First-principles data

compound & symmetry & case & experiment & method & remark & result \\
\hline
Zr6In2N & Fm-3m & - & - & r2SCAN & - & formation energy -0.64 eV/atom \\
Cs$_3$NaHf$_2$O$_6$ & Ima2 & - & - & r2SCAN & - & density 5.81 g/cm³; energy above competing phases 82 meV/atom; cohesive energy 5.39 eV/atom \\
Al1 Dy3 S7 Sc1 & P6$_3$ & - & - & r2SCAN+rVV10 & - & volume 20.8 Å³/atom \\
CsAlS$_2$ & C2/c & (001) face & - & r2SCAN & - & ionization energy 5.16 eV \\
LaCuGe$_3$ & I4mm & - & - & r2SCAN & - & density 7.09 g/cm³; energy above competing phases 102 meV/atom; cohesive energy 4.33 eV/atom; states at Fermi level 0.31 per eV per atom \\
rutile stannic oxide & - & temperature: 300 & thermal conductivity 55 W/(m K) (rutile, in the basal plane) & r2SCAN & - & lattice thermal conductivity in its best direction at 300 K by the Boltzmann equation in r2SCAN 59.87 W/(m K); mean lattice thermal conductivity with one isotope of each element at 300 K by the Boltzmann equation in r2SCAN 48.76 W/(m K); share of the heat-carrying phonons' scattering that is by four-phonon collisions at 300 K by the Boltzmann equation in r2SCAN 4.0 %; free path beyond which half of the heat is carried at 300 K by the Boltzmann equation in r2SCAN 80.3 nm; lattice thermal conductivity along a at 300 K by the Boltzmann equation in r2SCAN 39.26 W/(m K); lattice thermal conductivity along b at 300 K by the Boltzmann equation in r2SCAN 39.26 W/(m K) \\
tungstenite (tungsten disulphide) & P6$_3$/mmc & - & band gap 1.35 eV (indirect) & HSE06 & - & calculated band gap 1.60 eV \\
Ca$_2$YCu$_3$O$_6$ & C2/m & - & - & r2SCAN & - & width of the clear window above the lowest plasmon 0.19 eV; width of the hyperbolic range of photon energy 1.59 eV; chroma C* 14; lightness L* 42; redness a* 14; yellowness b* -3 \\
Cs$_4$HgCdSn$_2$ & C2/m & - & - & r2SCAN+rVV10 & - & bulk modulus 13 GPa \\
PbSi$_2$O$_6$ & P$\bar{3}$1m & - & - & G0W0 with the Bethe-Salpeter equation (from r2SCAN) & estimated for the indirect exciton, with the direct one at 3.24 eV & calculated optical gap by G0W0 and the Bethe-Salpeter equation 3.04 eV \\
manganese tetrafluoride (MnF$_4$) & I4$_1$md & temperature: 300 & - & Boltzmann equation in r2SCAN+U & - & mean width of the phonons, as a share of their frequency, in r2SCAN+U at 300 K 1.7 %; share of the lattice thermal conductivity that is tunnelling between modes at 300 K by the Boltzmann equation in r2SCAN+U 3.34 % \\
Cu$_3$Sn$_2$Si$_3$P$_6$ & I$\bar{4}$3m & - & - & HSE06 & - & calculated band gap 0.54 eV \\
Fe$_3$RuS$_8$ & P2/m & temperature: 300 & - & r2SCAN+rVV10 & - & lattice thermal conductivity in its best direction at 300 K by the Boltzmann equation in r2SCAN 52.44 W/(m K); mean lattice thermal conductivity with one isotope of each element at 300 K by the Boltzmann equation in r2SCAN 40.67 W/(m K); free path beyond which half of the heat is carried at 300 K by the Boltzmann equation in r2SCAN 55.8 nm; lattice thermal conductivity along a at 300 K by the Boltzmann equation in r2SCAN 25.66 W/(m K); lattice thermal conductivity along b at 300 K by the Boltzmann equation in r2SCAN 52.44 W/(m K); lattice thermal conductivity along c at 300 K by the Boltzmann equation in r2SCAN 34.21 W/(m K) \\
Ba3La2Te10 & I4/mmm & (116) surface & - & r2SCAN+rVV10 & - & work function 4.21 eV \\
Re4PS8Br2 & P-1 & - & - & vdW-DF-cx & - & volume 21.8 Å³/atom \\
PbMnVO$_5$ & Pbam & - & - & r2SCAN & - & density 6.56 g/cm³; energy above competing phases 47 meV/atom; cohesive energy 5.23 eV/atom \\
Mo$_{16}$S$_{31}$ & R3m & gap: HSE06, wavelength: 589, thickness: 500 & - & r2SCAN+rVV10 with independent particles and HSE06's gap, at long wavelengths & - & long-wave refractive index by independent particles 3.50; long-wave birefringence by independent particles 0.851 \\
WO2 & P21 & temperature: 300 & - & HSE06 & - & lattice thermal conductivity along c at 300 K by the Boltzmann equation in HSE06 30.81 W/(m K) \\
Cs$_2$CuVTe$_3$S & P$\bar{1}$ & - & - & r2SCAN & - & density 4.49 g/cm³; cohesive energy 3.37 eV/atom \\
Sc3Te2Se & R-3m & - & - & r2SCAN & - & density 5.52 g/cm³; energy above competing phases 13 meV/atom; cohesive energy 4.70 eV/atom; states at Fermi level 0.81 per eV per atom \\
Ca$_5$Mg$_{12}$Al$_{12}$ & I$\bar{4}$3m & - & - & r2SCAN, from the optical spectrum & - & plasma energy of the free electrons 3.27 eV \\
KNa8V3O3S9 & Cc & - & - & Boltzmann equation in r2SCAN & - & share of the lattice thermal conductivity that is tunnelling between modes at 300 K by the Boltzmann equation in r2SCAN 48.24 %; mean width of the phonons, as a share of their frequency, at 300 K by the Boltzmann equation in r2SCAN 6.99 % \\
MgAl$_2$SiN$_4$ & Pmn2$_1$ & - & - & r2SCAN & - & formation energy -1.50 eV/atom \\
B3 beryllium telluride & - & - & band gap 2.8 eV & r2SCAN & - & calculated band gap 2.36 eV \\